When an F atom (bonded to Si of the surface; 0.6 Å below the adsorbate-free surface's top heavy atom) of reacted F2 (split into 2 × F (on Si)) on dried amorphous SiO2, with strained, exposed Si and 1.4 free OH per nm² (coverage 0.69 per nm²) is calculated with r2SCAN ΔSCF on r2SCAN+rVV10 geometries (remark: its lab check passed, but had no case like this; one small patch, and a learned potential made the glass; the surface is metastable, as it has a lower form; other products may be lower), the F 1s binding energy (referenced to the vacuum level of the adsorbate-free surface, calibrated to one measured line) is 692.81 eV. When an F atom (bonded to Al of the surface) of reacted SiF4 (split into F3Si (on Al, F and O) and F (on Al)) on amorphous Al₂O₃ surface at a coverage of 7.2 F atoms per nm² (adsorption density 0.90 nm⁻²) is calculated with r2SCAN ΔSCF on r2SCAN+rVV10 geometries (remark: its lab check passed, but had no case like this; one small patch, and a learned potential made the glass; the surface is metastable, as it has a lower form; other products may be lower), the F 1s binding energy (referenced to the vacuum level of the adsorbate-free surface, calibrated to one measured line) is 691.12 eV. We ran r2SCAN ΔSCF on r2SCAN+rVV10 geometries on an F atom (bonded to H; accepting an H bond from O) of intact adsorbed HF on HfO₂ (amorphous, 6.7 surface OH per nm²) (adsorption density 0.84 nm⁻²) (remark: its lab check passed, but had no case like this; one small patch, and a learned potential made the glass; partly dissociated, with a bond stretched by over 18%; at best metastable, as a reacted form is lower) and found that its F 1s binding energy (referenced to the vacuum level of the adsorbate-free surface, calibrated to one measured line) is 689.26 eV. We ran r2SCAN ΔSCF on r2SCAN+rVV10 geometries on a surface F atom (bonded to Si, and to Al of the adsorbate; level with the adsorbate-free surface's top heavy atom) beside reacted AlMe3 (split into C2H6AlF (with F from the slab, on F) and CH3 (on Si)) on silicon (100) surface in the 2×1 reconstruction with one fluorine atom bonded to each dimer atom (adsorption density 0.85 nm⁻²) (remark: its lab check passed, but had no case like this; other products may be lower) and found that its F 1s binding energy (referenced to the vacuum level of the adsorbate-free surface, calibrated to one measured line) is 692.96 eV. When an F atom (bonded to Ta, and to Al of the surface; one of 2 alike) of intact adsorbed TaF5 on bare, unpassivated (110) NiAl (adsorption density 1.08 nm⁻²) is calculated with PBEsol ΔSCF on r2SCAN+rVV10 geometries (remark: its lab check passed, but had no case like this), the F 1s core-level binding energy relative to EF (calibrated against one experimental peak) is 685.08 eV. We ran RPBE ΔSCF on r2SCAN+rVV10 geometries on an F atom (bonded to 3 Ru of the surface) of reacted SF4 (split into F3S (on Ru) and F (on Ru)) on Ru(0001) with one hcp-bound O atom per four top-layer Ru atoms (2×2 periodicity) (adsorption density 0.99 nm⁻²) (remark: its lab check passed, but had no case like this; other products may be lower) and found that its F 1s core-level binding energy relative to EF (calibrated against one experimental peak) is 683.04 eV. When a surface F atom (bonded to 2 Al; 0.5 Å below the surface's top heavy atom; one of 6 alike) of AlN(0001), with three F for every four top Al atoms is calculated with r2SCAN ΔSCF on r2SCAN+rVV10 geometries (remark: its lab check passed, but had no case like this; the slab has an unscreened polarization field), the F 1s ionization potential (IP, relative to vacuum, aligned to one experimental line) is 692.13 eV. We ran PBEsol ΔSCF on r2SCAN+rVV10 geometries on an F atom (bonded to 3 Mo of the surface) of reacted HF (split into F (on Mo) and H (on Mo)) on clean Mo(110) (adsorption density 0.89 nm⁻²) (remark: its lab check passed, but had no case like this; other products may be lower) and found that its F 1s core-level binding energy relative to EF (calibrated against one experimental peak) is 684.71 eV. When an F atom (bonded to Si of the surface) of reacted F2 (split into F (on N) and F (on Si)) on β-Si3N4(0001) with 6.0 F and 6.0 NH per nm² (adsorption density 0.67 nm⁻²) is calculated with PBEsol ΔSCF on r2SCAN+rVV10 geometries (remark: its lab check passed, but had no case like this; other products may be lower), the F 1s binding energy (referenced to the vacuum level of the adsorbate-free surface, calibrated to one measured line) is 691.36 eV. We ran RPBE ΔSCF on r2SCAN+rVV10 geometries on an F atom (bonded to C; one of 6 alike) of intact adsorbed hexafluoroacetylacetone (enol) on TiN(111) slab capped by a complete O plane in place of the next N plane, with one O–H bond per three capping O atoms (adsorption density 1.08 nm⁻²) (remark: its lab check passed, but had no case like this; an idealized termination; a bond of the surface opens) and found that its F 1s core-level binding energy relative to EF (calibrated against one experimental peak) is 687.85 eV.